{"formula": "dissociative electron attachment to gas-phase C3F8 forming CF3⁻ and C2F5", "case": "parent molecule: octafluoropropane", "xc": "PBE0-D3(BJ)//ωB97X-D3(BJ)", "remark": "not checked against measurements", "thermochemical threshold Eth(0 K) [eV]": 2.18}
{"formula": "gas-phase dissociative electron attachment e⁻ + PtMe2 → PtMe + CH3⁻", "xc": "PBE0-D3(BJ)//ωB97X-D3(BJ)", "remark": "not checked against measurements; includes a large, rough spin-orbit shift", "thermochemical threshold Eth(0 K) [eV]": 2.74}
{"formula": "gas-phase ion-pair formation e⁻ + RhCp(chd) → RhCp⁻ + chd⁺ + e⁻", "case": "chd: 1,3-cyclohexadiene", "xc": "ωB97M-V//ωB97X-D3(BJ)", "remark": "not checked against measurements; the double hybrid and the other functionals disagree", "thermochemical threshold Eth(0 K) [eV]": 10.53}
{"formula": "gas-phase dissociative electron attachment e⁻ + Al(acac) → Al⁻ + acac", "case": "acac: acetylacetonato", "xc": "B2GP-PLYP-D3(BJ)//ωB97X-D3(BJ)", "remark": "not checked against measurements", "thermochemical threshold Eth(0 K) [eV]": 4.94}
{"formula": "electron-induced dipolar dissociation of gaseous InH2I into H⁻ and InHI⁺", "xc": "CCSD(T)//ωB97X-D3(BJ)", "remark": "not checked against measurements", "thermochemical threshold Eth(0 K) [eV]": 9.21}
{"formula": "the gas-phase dissociative ionization e⁻ + MgF2 → MgF + F⁺ + 2 e⁻", "xc": "PBE0-D3(BJ)//ωB97X-D3(BJ)", "remark": "not checked against measurements", "thermochemical threshold Eth(0 K) [eV]": 23.16}
{"formula": "dissociative electron attachment to gas-phase RuH(CO)3 producing RuH(CO)2⁻ and CO", "xc": "r²SCAN-D4//ωB97X-D3(BJ)", "remark": "not checked against measurements", "thermochemical threshold Eth(0 K) [eV]": -0.02}
{"formula": "process TiH3Cl(g) + e⁻ → TiH2Cl⁺(g, rearranged) + H(g) + 2e⁻", "xc": "CCSD(T)//ωB97X-D3(BJ)", "remark": "not checked against measurements", "thermochemical threshold Eth(0 K) [eV]": 9.96}
{"formula": "gas-phase ion-pair formation e⁻ + PH2(NEt2) → PH2⁻ + NEt2⁺ (rearranged) + e⁻", "xc": "PBE0-D3(BJ)//ωB97X-D3(BJ)", "remark": "not checked against measurements", "thermochemical threshold Eth(0 K) [eV]": 6.64}
{"formula": "electron-attachment-induced cleavage of vapor-phase MoO2ClBr into neutral MoOClBr and the atomic oxygen anion", "xc": "r²SCAN-D4//ωB97X-D3(BJ)", "remark": "not checked against measurements", "thermochemical threshold Eth(0 K) [eV]": 4.90}
{"formula": "the gas-phase dissociative ionization e⁻ + BCl2(dmae) → BCl2⁺ + dmae + 2 e⁻", "case": "dmae: 2-dimethylaminoethoxo", "xc": "ωB97M-V//ωB97X-D3(BJ)", "remark": "not checked against measurements", "thermochemical threshold Eth(0 K) [eV]": 13.65}
{"formula": "gas-phase dissociative ionization e⁻ + SnMeCl → SnCl + CH3⁺ + 2 e⁻", "xc": "CCSD(T)//ωB97X-D3(BJ)", "remark": "not checked against measurements", "thermochemical threshold Eth(0 K) [eV]": 12.18}
{"formula": "process SiHBr2(g) + e⁻ → SiBr2(g) + H⁺(g) + 2e⁻", "xc": "PBE0-D3(BJ)//ωB97X-D3(BJ)", "remark": "not checked against measurements", "thermochemical threshold Eth(0 K) [eV]": 15.72}
{"formula": "gas-phase dissociative ionization e⁻ + AlCl2(NMe2) → AlCl2 + NMe2⁺ + 2 e⁻", "xc": "B2GP-PLYP-D3(BJ)//ωB97X-D3(BJ)", "remark": "not checked against measurements; a ground state's spin is unsure; the ion is taken intact, though it has a lower isomer", "thermochemical threshold Eth(0 K) [eV]": 12.82}
{"formula": "gas-phase dissociative ionization e⁻ + Si(OMe)2 → Si(OMe)⁺ + OCH3 + 2 e⁻", "xc": "ωB97M-V//ωB97X-D3(BJ)", "remark": "not checked against measurements", "thermochemical threshold Eth(0 K) [eV]": 10.83}
{"formula": "the gas-phase dissociative electron attachment e⁻ + iPr-amd → (CH3)2CHNC(CH3)NC(CH3)2 + H⁻", "case": "parent molecule: the neutral radical of the N,N'-diisopropylacetamidinato ligand", "xc": "B2GP-PLYP-D3(BJ)//ωB97X-D3(BJ)", "remark": "not checked against measurements", "thermochemical threshold Eth(0 K) [eV]": 0.64}